DFT results

Task: estimate the DFT-r2SCAN result for In2GaAs3 (P3m1, No. 156).
Answer: bulk modulus B_0 60 GPa

Q: What does DFT-PBE give for hcp Fe (P63/mmc) (remark: without LO-TO splitting)?
A: The maximum zone-center phonon frequency (no LO-TO splitting) is 317 1/cm.

Task: estimate the PET-MAD-S 1.6 (machine-learned potential) result for HfTiGeSi3 (C2, No. 5).
Answer: V/N 15.5 A^3/atom

Task: estimate the DFT-PBE result for Sc5N3P2 (R-3m).
Answer: D(E) averaged from about 0.2 eV below to about 0.2 eV above E_F 0.247 states/eV per atom